Calculated properties

With r²SCAN+rVV10, we obtain for the reaction SiH3CH3(g) → SiH2CH3* + H* (dissociative adsorption) at the two atoms of one dimer (bare Si and bare Si) on clean 2×1-reconstructed Si(001) surface with one Sn impurity just beneath the reaction site (lateral cell area of 2.36 nm²) a R(Si-Si) in the transition-state geometry, new bond of 2.79 Å, a transition-state interatomic distance of the H–Si bond made in the reaction of 1.58 Å, a transition-state interatomic distance of the Si–H bond broken in the reaction of 1.76 Å and a minimum possible magnitude of the imaginary frequency at the saddle point of 160 cm^-1.
Calculations on the reaction Si3H8(g) + H* → SiH3* + Si2H6(g) (exchange with a surface group; the molecule's Si atom gives one of its own H atoms to the leaving group, and takes the surface's) at a surface Si atom on hydrogen-covered silicon (111) surface (lateral cell area of 1.15 nm²) with r²SCAN+rVV10 yield a R(Si-Si) in the transition-state geometry, new bond of 2.84 Å, a distance between Si and H at the transition state, the shorter of two bonds the reaction forms of 1.53 Å, a TS bond distance Si-H, longer of the two bonds formed in the reaction of 1.85 Å, a TS bond length of the Si–Si bond that is cleaved of 3.25 Å, a R(Si-H) in the transition-state geometry, shorter of the two bonds broken of 1.55 Å and a R(Si-H) in the transition-state geometry, longer of the two bonds broken of 1.99 Å.
With r²SCAN+rVV10, we obtain for the reaction Si2H6(g) → Si2H5* + H* (dissociative adsorption) at the two atoms of one dimer (bare Si and bare Si) on clean 2×1-reconstructed Si(001) surface with one C impurity just beneath the reaction site (lateral cell area of 2.36 nm²) a R(Si-Si) in the transition-state geometry, new bond of 2.96 Å, a transition-state interatomic distance of the H–Si bond made in the reaction of 1.62 Å, a transition-state interatomic distance of the Si–H bond broken in the reaction of 1.69 Å and a minimum possible magnitude of the imaginary frequency at the saddle point of 119 cm^-1.
Calculations on the reaction SiH2Cl2(g) → SiH2Cl* + Cl* (dissociative adsorption) at the two atoms of one dimer (bare Si and bare Si) on otherwise H-covered Si0.25Ge0.75(001)-2×1 (2.51 nm² cell) with r²SCAN+rVV10 (remark: one random arrangement of the alloy) yield a R(Si-Si) in the transition-state geometry, new bond of 3.01 Å, a transition-state interatomic distance of the Cl–Si bond made in the reaction of 2.40 Å, a transition-state interatomic distance of the Si–Cl bond broken in the reaction of 2.17 Å and a minimum possible magnitude of the imaginary frequency at the saddle point of 59 cm^-1.
With r²SCAN+rVV10, we obtain for the reaction Si2H6(g) + H* → SiH3* + SiH4(g) (exchange with a surface group; the molecule's Si atom gives one of its own H atoms to the leaving group, and takes the surface's) at a surface Si atom on H/Si(001)-(2×1) with one subsurface P atom under the active site (lateral cell area of 2.36 nm²) a R(Si-Si) in the transition-state geometry, new bond of 3.10 Å, a distance between Si and H at the transition state, the shorter of two bonds the reaction forms of 1.57 Å, a TS bond distance Si-H, longer of the two bonds formed in the reaction of 2.19 Å, a TS bond length of the Si–Si bond that is cleaved of 2.59 Å, a R(Si-H) in the transition-state geometry, shorter of the two bonds broken of 1.51 Å and a R(Si-H) in the transition-state geometry, longer of the two bonds broken of 1.82 Å.
With r²SCAN+rVV10, we obtain for the reaction Si2H6(g) + H* → SiH3* + SiH4(g) (exchange with a surface group; the molecule's Si atom gives one of its own H atoms to the leaving group, and takes the surface's) at a surface Si atom on H-covered Si(001)-2×1, with one Ge atom just under the site (2.36 nm² cell) a R(Si-Si) in the transition-state geometry, new bond of 3.06 Å, a distance between Si and H at the transition state, the shorter of two bonds the reaction forms of 1.57 Å, a TS bond distance Si-H, longer of the two bonds formed in the reaction of 2.24 Å, a TS bond length of the Si–Si bond that is cleaved of 2.60 Å, a R(Si-H) in the transition-state geometry, shorter of the two bonds broken of 1.51 Å and a R(Si-H) in the transition-state geometry, longer of the two bonds broken of 1.81 Å.